Formula & Space group & Theory & Im ε$_{inter}$ at ħω = 0.5 eV & Im ε$_{inter}$ at ħω = 0.75 eV & Im ε$_{inter}$ at ħω = 1 eV & Im ε$_{inter}$ at ħω = 1.25 eV & Im ε$_{inter}$ at ħω = 1.5 eV & Im ε$_{inter}$ at ħω = 2 eV \\
\hline
K$_4$Ag$_3$Cl$_{10}$ & No. 139 & r2SCAN+rVV10 & 25 & 18 & 2.6 & 2.4 & 1.4 & 0.86 \\